{"compound": "bare W(110)", "system": "reaction [C4H12NSi]* + Mo(NMe2)4 → NMe2* + [C4H12NSi]Mo(NMe2)3* (Mo(NMe2)4 = tetrakis(dimethylamido)molybdenum) at a full inhibitor layer of bis(dimethylamino)dimethylsilane (bound by SiMe2(NMe2)2 → SiC4H12N* + C2H6N*; 1.3 per nm²), 1.48 nm² cell", "method": "optB88-vdW//r2SCAN+rVV10", "remark": "not checked against measurements; from a constrained structure, not a true saddle", "transition-state energy relative to the separated reactants [eV]": 3.02, "E_a from the adsorbed state [eV]": 3.86}
{"compound": "non-crystalline Al2O3 with 7.2 surface OH groups per square nanometer", "system": "reaction W(CO)6 → W(CO)5* + CO at a full inhibitor layer of aniline (bound by aniline + OH* → C6H6N* + H2O; 4.5 per nm²), 1.11 nm² surface unit cell", "method": "r2SCAN+rVV10", "remark": "not checked against measurements; from a constrained structure, not a true saddle; one patch of a glass that a learned potential made; the slab has a lower form", "transition-state energy relative to the separated reactants [eV]": 6.88, "E_a from the adsorbed state [eV]": 7.23, "ΔE_TS = E_TS(with inhibitor) − E_TS(without inhibitor), best site on each surface [eV]": 6.35}
{"compound": "non-crystalline SiO2 with 4.1 surface OH groups per square nanometer", "system": "reaction Ru(tmm)(CO)3 → Ru(tmm)(CO)2* + CO (Ru(tmm)(CO)3 = tricarbonyl(trimethylenemethane)ruthenium) at a full inhibitor layer of methanesulfonic acid (bound by MeSO3H + OH* → CH3SO3* + H2O; 3.4 per nm²), 1.45 nm² surface unit cell", "method": "r2SCAN+rVV10", "remark": "not checked against measurements; from a constrained structure, not a true saddle; one patch of a glass that a learned potential made; the constraint may raise the top; the slab has a lower form", "transition-state energy relative to the separated reactants [eV]": 2.59, "E_a from the adsorbed state [eV]": 3.26, "ΔE_TS = E_TS(with inhibitor) − E_TS(without inhibitor), best site on each surface [eV]": 1.55}
{"compound": "clean (0001) facet of Ru", "system": "reaction [C2H5S]* + HfCp(NMe2)3 → NMe2* + [C2H5S]Hf(C5H5)(NMe2)2 (HfCp(NMe2)3 = (cyclopentadienyl)tris(dimethylamido)hafnium) at a full inhibitor layer of ethanethiol (bound by EtSH → C2H5S* + ½ H2; 6.3 per nm²), less one molecule per cell,, 1.57 nm² surface unit cell", "method": "r2SCAN+rVV10", "remark": "not checked against measurements; from a constrained structure, not a true saddle", "transition-state energy relative to the separated reactants [eV]": 3.59, "E_a from the adsorbed state [eV]": 4.37}
{"compound": "a-Si3N4 with an areal density of 4.3 per nm² for NH2 and 4.3 per nm² for NH", "system": "reaction N-[C2H6ClSi]* + Hf(NMe2)4 → N-Hf(NMe2)3* + [C2H6ClSi]NMe2 (Hf(NMe2)4 = tetrakis(dimethylamido)hafnium) at a full inhibitor layer of dichlorodimethylsilane (bound by SiMe2Cl2 + H* → SiC2H6Cl* + HCl; 2.6 per nm²), less one molecule per cell,, 1.16 nm² surface unit cell", "method": "rev-vdW-DF2//r2SCAN+rVV10", "remark": "not checked against measurements; a higher saddle may lie on the way; an unconfirmed saddle; its edge-sharing tetrahedra may be unusually reactive; one patch of a glass that a learned potential made; the slab has a lower form", "transition-state energy relative to the separated reactants [eV]": 2.25, "E_a from the adsorbed state [eV]": 3.02}